Calculated properties

amorphous InGaZnO4 of low density (4.75 g/cm³), O atom (neighbours In at 2.07 Å (which has 5 O), In at 2.09 Å (4 O), In at 2.17 Å (5 O); 2.3 Å from the defect) at an O vacancy (charge +1; the missing O was bonded to 3 In; nearest metals In at 1.8 Å, In at 2.0 Å, In at 2.2 Å, Zn at 3.2 Å and Zn at 3.4 Å) by LAK on r2SCAN geometries (remark: a learned potential made the glass; this form is never the stable one in HSE06) => net s spin on the atom (in its PAW sphere) 0.005 electrons, net p spin on the atom (in its PAW sphere) 0.080 electrons